Simulation summary

| Formula | Space group | System | experimental value | Method | Remark | Result |
|---|---|---|---|---|---|---|
| BeZnGe$_2$As$_4$ | I$\bar{4}$ | - | - | GGA-PBEsol | - | incompressibility 72 GPa |
| NaLiGeF$_6$ | P312 | - | - | HSE | - | calculated smallest valence-to-conduction band gap at the same k-point 9.037 eV |
| Nb$_3$Mo$_2$WRu$_3$Ni$_3$ | P$\bar{1}$ | - | - | r2SCAN+rVV10 | - | mean density of states in a window of roughly ±0.4 eV centred on E$_F$ 0.731 states/eV per atom; mixing enthalpy with respect to Pmmm NbMoRuNi and Pmmm NbWRuNi -1.071 meV atom⁻¹ |
| SrCu3O4 | Cmmm | -1% uniaxial strain along [010] | - | HSE | doubtful | highest spin magnetic moment among all atomic sites 0.649 Bohr magnetons |
| RaAlInTe$_4$ | I222 | +2.4% strain along the [100] axis, no transverse cell relaxation | - | r²SCAN | - | energy difference ΔE with respect to the unstrained lattice 3.734 meV atom⁻¹; uniaxial normal stress (compression negative) 1.257 GPa |
| Cu4AgAl5 | P4/mmm | - | - | AM05 | - | calculated electronic band gap 0.00 eV |
| MgO (magnesium oxide) | R3m | - | MgO (Fm-3m): static permittivity 9.8 (at 10 GHz) | r²SCAN | - | ε$_s$ 5.6 |
| K2HfF4Cl2 | C2/m | - | - | r²SCAN | - | ε$_s$ 7.0 |
| Fe2Co | P-3m1 | +3% biaxial strain in the (0001) plane | - | GGA-PBEsol | - | mean density of states in a window of roughly ±0.2 eV centred on E$_F$ 0.453 states/eV per atom; spin polarization around the Fermi energy -19.79 %; highest spin magnetic moment among all atomic sites 2.726 Bohr magnetons; energy difference ΔE with respect to the unstrained lattice 27.33 meV atom⁻¹; average in-plane stress (σ$_{xx}$ + σ$_{yy}$)/2 (tensile > 0) 12.54 GPa |
| Co$_2$AlGe$_2$ | P$\bar{3}$m1 | - | - | HSE12s+SOC | - | V/N 12.8 Å^3/atom |
| TiNbRu$_3$Ag | Amm2 | - | - | GGA-PBEsol | - | lowest zone-center optical phonon frequency (negative if imaginary) 64.62 cm⁻¹ |
| Ga$_2$Al$_4$P$_3$N$_3$ | P3m1 | - | - | HISS | - | calculated electronic band gap 0.77 eV |
| Zn6S5Se | P31m | - | - | rev-vdW-DF2 | - | calculated electronic band gap 1.75 eV |
| Mg$_5$ZnO$_6$ | P$\bar{3}$m1 | pressurized to 20 GPa | - | PBEsol+D3 | - | V/N 8.5 Å^3/atom |
| CaMn2O8 | P-3m1 | - | - | optB86b-vdW+U | - | lowest zone-center optical phonon frequency (negative if imaginary) 53.93 cm⁻¹ |
| ZrCuIn | P63/mmc | on the lattice of ZrAuIn | - | GGA-PBEsol | - | calculated electronic band gap 0.00 eV |